First-principles data

Within PBE+D3(BJ), 3R-MoSe2 (R3m, no. 160) (ε_biax = -3% in the (0001) plane) is found to have a strain normal to the (0001) plane of 1.888 %.
Within DFT-PBEsol, CdZnSeTe (P3m1) (+0.5% biaxial strain in the (0001) plane) is found to have a strain normal to the (0001) plane of -0.347 %.
Ge5STe4 (Cm, no. 8) (ε_biax = +2.4% in the (001) plane) was studied in GLLB-SC, where its hole mass (harmonic mean over directions) equals 0.304 m_e.
CuGaRe2 (P4/mmm, no. 123) (fixed Re2AgGa cell) was studied in optB88-vdW, where its calculated band gap equals 0.0 eV.
Ag2S (Cmcm, no. 63) was studied in RPBE, where its calculated smallest direct gap equals 1.295 eV. Experiment gives Ag2S (P21/c) a band gap of 0.92 eV.
Within DFT-PBEsol, HfNbSi4Ti2 (Pmmm, no. 47) is found to have a density of states within about 0.2 eV of the Fermi level of 0.570 states/eV per atom.
Within MACE-MPA-0 (machine-learned potential), MgS3Zn2 (Cm, no. 8) (chemically ordered, Imm2) is found to have a volume of 21 Å³/atom.
MnTe (P6_3/mmc, no. 194) was studied in rSCAN, where its calculated smallest direct gap equals 0.836 eV. In experiments on it, the smallest direct gap is 1.3 eV (NiAs type, approximate).
Cr6PSb5 (R32) was studied in DFT-PBE, where its density of states within about 0.4 eV of the Fermi level equals 0.627 states/eV per atom, its spin polarisation near the Fermi level equals 16.70 % and its largest spin moment on one atom equals 2.380 μB.
Within DFT-PBE, AlBN2 (P3m1, no. 156) (at a pressure of 20 GPa) is found to have a mean electron effective mass of 0.66 m_e.
Within DFT-PBEsol, GeSn (R3m, no. 160) (ε_biax = +1.6% in the (0001) plane) is found to have a density of states within about 0.2 eV of the Fermi level of 0.121 states/eV per atom, an energy relative to the unstrained cell of 4.294 meV/atom and a mean in-plane stress, positive in tension of 1.586 GPa.
PtSi (Pm-3m, no. 221) was studied in AM05, where its density of states within about 0.2 eV of the Fermi level equals 0.325 states/eV per atom and its mean Fermi velocity equals 9.771 10⁵ m/s.